{"formula": "monoclinic AuAgSn4", "sg": "C2/m, monoclinic", "case": "arsenic at the tin position, 1-in-16 replacement", "xc": "MS-PBEl", "density of states within about 0.4 eV of the Fermi level [states/eV per atom]": 0.410}